Q: What does rVV10 give for a neutral vacancy on the sulfur sublattice (V_S) (site 3 of 3) in ordered HfS0.75Se0.75Te0.5 (P1, no. 1) (24-atom supercell) (remark: doubtful: it relaxed to a cell whose proportions differ from the given one's by over 8%)?
A: The density of electronic states g(E) within roughly 0.4 eV on either side of the Fermi level is 0.388 states/eV per atom.

Task: estimate the r2SCAN result for a neutral vacancy on the strontium sublattice (V_Sr) in Sr3BiO6 (R-3, no. 148) (pure-element reservoirs, 40-atom supercell).
Answer: defect formation enthalpy ΔH_f 10.51 eV

Q: What does LDA give for a phosphorus-on-sulfur substitution (P_S) (next to 3 Pt) in Sn2PtS2Se4 (P3m1, no. 156) (site fraction 1/8) (remark: doubtful: it includes the strain energy of another functional's geometry)?
A: The substitution energy is 0.58 eV.

Q: What does HSE06 give for a cadmium-on-aluminum substitution (Cd_Al) in K3AlO3 (C2/m, no. 12) (site fraction 1/4)?
A: The lattice parameter a is 7.072 Å, the b lattice parameter is 11.06 Å, the length of lattice vector c is 6.594 Å, the mean dopant-site bond length (CN = 4) is 2.141 Å and the ΔV/V (per-atom volumes) is 3.937 %.

Task: estimate the DD-PBE0 result for K3InBr4 (I4/mmm).
Answer: calculated largest spacing between adjacent energy levels near the Fermi level 4.333 eV and calculated E_LUMO − E_HOMO 4.333 eV

Task: estimate the LDA result for a neutral vacancy on the hafnium sublattice (V_Hf) (next to 4 Ge) in Hf3Ge (P1, no. 1) (32-atom supercell).
Answer: density of electronic states g(E) within roughly 0.4 eV on either side of the Fermi level 0.929 states/eV per atom

Task: estimate the HSE06+D3(BJ) result for a neutral Se vacancy (site 4 of 4) in Hf3TaS4Se4 (Cm) (24-atom cell, from the pure elements) (remark: doubtful: it includes the strain energy of another functional's geometry).
Answer: defect formation enthalpy ΔH_f 4.28 eV

Task: estimate the MS-B86bl result for a (1 1 0)-oriented surface of NbV2Mo (P4/mmm, no. 123) (film 8.7 angstroms in thickness).
Answer: WF 4.43 eV

Task: estimate the HSE12s result for a (11-20)-oriented surface of ScHfN2 (R-3m, no. 166) (film 9.5 angstroms in thickness).
Answer: WF 2.85 eV

Q: What does MS-PBEl give for TiTa3Nb2C3 (P3m1, no. 156)?
A: The density of electronic states g(E) within roughly 0.4 eV on either side of the Fermi level is 0.495 states/eV per atom.

Q: What does PBEsol give for a (10-10)-oriented surface of Cu2Al (P-3m1, no. 164) (film 10.7 angstroms in thickness)?
A: The density of electronic states g(E) within roughly 0.2 eV on either side of the Fermi level is 0.337 states/eV per atom.

Q: What does r²SCAN+rVV10 give for TaTe4I (P-1, no. 2)?
A: The calculated smallest direct gap is 0.622 eV.

Q: What does optB88-vdW give for PtTeSe4 (P-1) (remark: doubtful: it includes the strain energy of another functional's geometry)?
A: The ΔE_f is -0.12 eV atom⁻¹.

Q: What does HSE06 give for a (1 0 0)-oriented surface of Co2PdSi2 (P4/mbm, no. 127) (film 6.6 angstroms in thickness)?
A: The calculated energy gap is 0.00 eV.

Task: estimate the PBE0@PBE result for TeSe5 (C2, no. 5).
Answer: calculated largest spacing between adjacent energy levels near the Fermi level 1.483 eV and calculated E_LUMO − E_HOMO 1.483 eV

Task: estimate the r2SCAN result for the (100) surface of GaAl4Sb5 (I-4m2) (8.7 Å film).
Answer: specific surface energy 0.63 J/m²